DFT results

## h-BN in P63/mmc, C on B's site next to a vacancy of N, at the measured lattice, charge -1, spin 1/2, about C1 symmetry, nucleus: B with 2 N at 1.44 to 1.54 Å and 1 C at 1.71 Å, 1.71 Å from the atom with the most spin
HSE06 results
remark: this charge is never the stable one
CQ(¹¹B): 3.42 MHz
nuclear quadrupole coupling asymmetry η: 0.22
net spin within the atom's Voronoi cell: 0.041 electrons
spin-up minus spin-down s occupation in the atom's PAW sphere: -0.005 electrons
integrated p spin density inside the atomic PAW sphere: 0.005 electrons